Computed values

Crystal & Symmetry & Functional & Magnetic moment [μB/atom] \\
\hline
YSc₂Mg₂ & Cmcm, no. 63 & r²SCAN & 0.3 \\